SrAu2GeS2Se2 [P1] by GGA-PBEsol (remark: doubtful: it relaxed to a cell whose proportions differ from the given one's by over 8%) -> average electron effective mass 0.56 m0